Computed values

crystal  symmetry  system  measured  method  remark  result
HfSiO4  I41/amd  vanadium (V, which isn't a vacancy) on Hf's site, net spin 1 μB at charge 0 and 2 μB at charge -1  -  DD-r²SCAN  -  charge-state transition level (0/-1) referenced to the VBM 2.79 eV; charge-state transition level (0/-1) under the CBM 5.79 eV
cubic diamond (carbon)  -  Se_C, N↑ − N↓ equivalent to 1 μB at q = -1 and 0 μB at q = -2, higher-lying local minimum at q = -1  -  DFT-HSE06  -  charge-state transition level (-1/-2) referenced to the VBM 4.99 eV; charge-state transition level (-1/-2) under the CBM 0.31 eV
Sb substituting for S in free-standing monolayer 1T-PtS2  -  -  -  r²SCAN+rVV10 with spin–orbit coupling  such values missed their lab check  charge-state transition level (+1/0) referenced to the VBM 0.04 eV; charge-state transition level (+1/0) under the CBM 1.97 eV; defect level ε(+1/0) with respect to the vacuum level -6.55 eV; charge-state transition level (0/-1) referenced to the VBM 1.03 eV; charge-state transition level (0/-1) under the CBM 0.99 eV; defect level ε(0/-1) with respect to the vacuum level -5.57 eV
α-quartz silicon(IV) oxide  P3_221, trigonal  (C_Si + H_i) complex, N↑ − N↓ equivalent to 1 μB at q = 0 and 0 μB at q = -1, higher-lying local minimum at q = 0  -  DD-r²SCAN  one charge is never the lowest (negative U)  charge-state transition level (0/-1) referenced to the VBM 6.44 eV; charge-state transition level (0/-1) under the CBM 4.14 eV
galena (lead monosulfide)  Fm-3m, cubic  Ir_Pb  -  r²SCAN+rVV10 with HSE06 band edges  spin-orbit coupling matters here, and is left out; less sure for a partly filled d or f shell; a charge may not be stable; this method missed its lab check  charge-state transition level (+1/-3) referenced to the VBM 0.80 eV; charge-state transition level (+1/-3) under the CBM 0.00 eV
HfZrO4  Pc  vacancy of O next to a vacancy of Zr, on the O site with 2 Hf + 1 Zr neighbours at a mean 2.11 Å, net spin 0 μB at charge +2 and 1 μB at charge +1, in a metastable form at charge +2  -  HISS  a lower electronic state was found; the host itself traps this carrier about as well; this method missed its lab check  charge-state transition level (+2/+1) referenced to the VBM 0.24 eV; charge-state transition level (+2/+1) under the CBM 6.25 eV
alpha-molybdic anhydride  Pnma, orthorhombic  Au_Mo  -  DFT-HSE06  spin-orbit coupling matters here, and is left out; less sure for a partly filled d or f shell; the carriers may be the host's own; a charge may not be stable; the host's gap is unsure  charge-state transition level (-3/-4) referenced to the VBM 3.01 eV; charge-state transition level (-3/-4) under the CBM 0.50 eV
monoclinic hafnium(IV) oxide  -  (La_Hf + S_O) complex, lowest-energy configuration for each charge state  -  DD-r²SCAN  not checked against measurements  charge-state transition level (+1/-1) referenced to the VBM 2.69 eV; pressure coefficient of the (+1/-1) charge transition level with respect to the valence band edge -8 meV/GPa; d(EC − ET)/dp, +1/-1 level 16 meV/GPa
α-GeSe  Pnma  Cu on Ge's site  -  DFT-HSE06  may be too deep; less sure for a partly filled d or f shell; this method missed its lab check  charge-state transition level (0/-1) referenced to the VBM 0.09 eV
h-BN  P63/mmc  Si on B's site, net spin 0 μB at charge +1 and 1 μB at charge 0  BN (h-BN, P63/mmc): defect level below the conduction band 1.2 eV (film, for Si, donor, approximate, measured above 700 K, temperature-dependent resistivity)  DD-r²SCAN  -  charge-state transition level (+1/0) referenced to the VBM 4.03 eV; charge-state transition level (+1/0) under the CBM 2.71 eV
3R-moly disulfide  R3m, rhombohedral  Sc_Mo  -  r²SCAN+rVV10 with HSE06 band edges  less sure for a partly filled d or f shell; a charge may not be stable; an unsure finite-size correction; this method missed its lab check  charge-state transition level (-2/-3) referenced to the VBM 1.38 eV; charge-state transition level (-2/-3) under the CBM 0.05 eV
3C-SiC  F-43m  vanadium (V, which isn't a vacancy) on Si's site, net spin 1 μB at charge 0 and 2 μB at charge -1  -  HISS  this method missed its lab check  charge-state transition level (0/-1) referenced to the VBM 2.11 eV; charge-state transition level (0/-1) under the CBM 0.64 eV